DFT results

WCo2Ni (space group P4/mmm), neutral W-on-Ni antisite, 32-atom cell | r2SCAN meta-GGA | average outward relaxation of the first-neighbor shell around the defect 0.053 Å | largest host-atom relaxation distance 0.059 Å
Ir2Pt6GeSi7 (space group Pm), neutral Pt vacancy (site 3 of 6), 32-atom cell | r2SCAN meta-GGA | average outward relaxation of the first-neighbor shell around the defect -0.096 Å | largest host-atom relaxation distance 0.209 Å
La6YS8 (space group I4/mmm), neutral Y-on-La antisite, 30-atom cell | r2SCAN meta-GGA | average outward relaxation of the first-neighbor shell around the defect -0.090 Å | largest host-atom relaxation distance 0.094 Å
YLi$_2$CsBr$_6$ (space group P1), V$_{\mathrm{Br}}^{0}$ (site 4 of 6), 30-atom supercell | HSE06 hybrid DFT | average outward relaxation of the first-neighbor shell around the defect 0.597 Å | largest host-atom relaxation distance 1.177 Å
Ni$_4$PdPt (space group F$\bar{4}$3m), V$_{\mathrm{Ni}}^{0}$, 24-atom supercell | r2SCAN meta-GGA (remark: doubtful: the result may have an error that comes from the set-up or the analysis) | average outward relaxation of the first-neighbor shell around the defect -0.134 Å
Pb$_2$RuCaO$_6$ (space group P2$_1$/c), V$_{\mathrm{Pb}}^{0}$, 40-atom supercell | DFT (PBEsol) | average outward relaxation of the first-neighbor shell around the defect 0.181 Å | largest host-atom relaxation distance 0.272 Å
Sn$_5$Ge$_2$Si$_3$ (space group Imm2), Sn$_{\mathrm{Ge}}^{0}$ (site 2 of 2), 30-atom supercell | r2SCAN meta-GGA | average outward relaxation of the first-neighbor shell around the defect 0.129 Å | largest host-atom relaxation distance 0.147 Å
Sn$_6$Pt$_5$Mg$_4$ (space group Cm), V$_{\mathrm{Mg}}^{0}$ (site 4 of 4), 45-atom supercell | r2SCAN meta-GGA | average outward relaxation of the first-neighbor shell around the defect 0.037 Å | largest host-atom relaxation distance 0.064 Å
Al$_4$Ni$_5$Zr (space group P4/mmm), V$_{\mathrm{Ni}}^{0}$ (site 2 of 3), 40-atom supercell | r2SCAN meta-GGA (remark: doubtful: the result may have an error that comes from the set-up or the analysis) | average outward relaxation of the first-neighbor shell around the defect -0.085 Å
Al$_5$GaN$_4$P$_2$ (space group P3m1), V$_{\mathrm{N}}^{0}$ (site 2 of 4), 36-atom supercell | r2SCAN meta-GGA | average outward relaxation of the first-neighbor shell around the defect 0.050 Å | largest host-atom relaxation distance 0.176 Å
Zn$_6$Ca$_2$Si$_3$ (space group P31m), Ca$_{\mathrm{Zn}}^{0}$ (7-fold site), 33-atom supercell | r2SCAN meta-GGA | average outward relaxation of the first-neighbor shell around the defect 0.143 Å | largest host-atom relaxation distance 0.247 Å
Pd3Au12In (space group P4/mmm), neutral Pd vacancy (site 1 of 2), 32-atom cell | r2SCAN meta-GGA | average outward relaxation of the first-neighbor shell around the defect -0.031 Å | largest host-atom relaxation distance 0.049 Å
GaRuY (space group P$\bar{6}$m2), V$_{\mathrm{Y}}^{0}$, 36-atom supercell | r2SCAN meta-GGA | average outward relaxation of the first-neighbor shell around the defect -0.071 Å | largest host-atom relaxation distance 0.206 Å
Co9Se8 (space group I4/mmm), neutral Se vacancy (5-fold site), 34-atom cell | DFT (PBEsol) | average outward relaxation of the first-neighbor shell around the defect -0.051 Å | largest host-atom relaxation distance 0.128 Å
Zn$_7$S$_2$Te$_5$ (space group R3m), V$_{\mathrm{S}}^{0}$ (site 2 of 2), 42-atom supercell | HSE06 hybrid DFT | average outward relaxation of the first-neighbor shell around the defect -0.080 Å | largest host-atom relaxation distance 0.812 Å
Sr2MnGe2O7 (space group P-421m), neutral O vacancy (site 1 of 3), 48-atom cell | HSE06 hybrid DFT | average outward relaxation of the first-neighbor shell around the defect -0.330 Å | largest host-atom relaxation distance 0.378 Å
SnMg$_3$SrN$_4$ (space group Cm), V$_{\mathrm{N}}^{0}$ (site 3 of 4), 27-atom supercell | r2SCAN meta-GGA | average outward relaxation of the first-neighbor shell around the defect 0.091 Å | largest host-atom relaxation distance 0.179 Å
VZrO$_4$ (space group P2/c), Zr$_{\mathrm{V}}^{0}$, 24-atom supercell | r2SCAN meta-GGA | average outward relaxation of the first-neighbor shell around the defect 0.104 Å | largest host-atom relaxation distance 0.179 Å
Nb$_2$LiO$_4$ (space group Pnnm), V$_{\mathrm{Li}}^{0}$, 28-atom supercell | DFT (PBEsol) | average outward relaxation of the first-neighbor shell around the defect 0.066 Å | largest host-atom relaxation distance 0.082 Å
Sn$_3$Rh$_4$Sb (space group Pm), V$_{\mathrm{Sb}}^{0}$, 32-atom supercell | r2SCAN meta-GGA | average outward relaxation of the first-neighbor shell around the defect 0.069 Å | largest host-atom relaxation distance 0.124 Å
Al$_7$AuLa$_2$ (space group P4mm), V$_{\mathrm{Au}}^{0}$, 40-atom supercell | r2SCAN meta-GGA | average outward relaxation of the first-neighbor shell around the defect -0.185 Å | largest host-atom relaxation distance 0.205 Å
Nb8Pd (space group I4/mmm), neutral Pd-on-Nb antisite (8-fold site), 27-atom cell | r2SCAN meta-GGA | average outward relaxation of the first-neighbor shell around the defect 0.006 Å | largest host-atom relaxation distance 0.082 Å
CoRu$_3$La$_2$ (space group R$\bar{3}$m), La$_{\mathrm{Co}}^{0}$, 24-atom supercell | DFT (PBEsol) | average outward relaxation of the first-neighbor shell around the defect 0.127 Å | largest host-atom relaxation distance 0.143 Å
SrAu4Zn6 (space group P-6m2), neutral Zn vacancy (11-fold site), 33-atom cell | r2SCAN meta-GGA | average outward relaxation of the first-neighbor shell around the defect -0.021 Å | largest host-atom relaxation distance 0.119 Å
Ag$_3$Pt$_2$ (space group P2/m), V$_{\mathrm{Pt}}^{0}$ (next to 10 Ag and 2 Pt), 40-atom supercell | r2SCAN meta-GGA | average outward relaxation of the first-neighbor shell around the defect -0.024 Å | largest host-atom relaxation distance 0.063 Å
In$_3$PAsSb (space group P$\bar{4}$m2), V$_{\mathrm{P}}^{0}$ (site 1 of 2), 24-atom supercell | r2SCAN meta-GGA | average outward relaxation of the first-neighbor shell around the defect -0.072 Å | largest host-atom relaxation distance 1.002 Å
PtSeTe (space group P3m1), V$_{\mathrm{Se}}^{0}$ (site 4 of 5), 45-atom supercell | r2SCAN+D3(BJ) | average outward relaxation of the first-neighbor shell around the defect 0.039 Å | largest host-atom relaxation distance 0.110 Å
AlCoFe (space group P3m1), V$_{\mathrm{Fe}}^{0}$ (14-fold site), 36-atom supercell | r2SCAN meta-GGA | average outward relaxation of the first-neighbor shell around the defect -0.034 Å | largest host-atom relaxation distance 0.194 Å
CuYP (space group P6$_3$/mmc), V$_{\mathrm{P}}^{0}$, 24-atom supercell | r2SCAN meta-GGA | average outward relaxation of the first-neighbor shell around the defect -0.028 Å | largest host-atom relaxation distance 0.028 Å
AuPdSc$_2$ (space group P4/mmm), V$_{\mathrm{Pd}}^{0}$, 32-atom supercell | r2SCAN meta-GGA | average outward relaxation of the first-neighbor shell around the defect -0.033 Å | largest host-atom relaxation distance 0.033 Å
Al$_3$In$_3$P$_2$As$_4$ (space group P3m1), In$_{\mathrm{Al}}^{0}$ (next to 4 P), 48-atom supercell | HSE06 hybrid DFT | average outward relaxation of the first-neighbor shell around the defect 0.125 Å | largest host-atom relaxation distance 0.140 Å
Zn$_3$AgPt$_{12}$ (space group P4/mmm), Ag$_{\mathrm{Zn}}^{0}$ (site 1 of 2), 32-atom supercell | r2SCAN meta-GGA | average outward relaxation of the first-neighbor shell around the defect 0.032 Å | largest host-atom relaxation distance 0.050 Å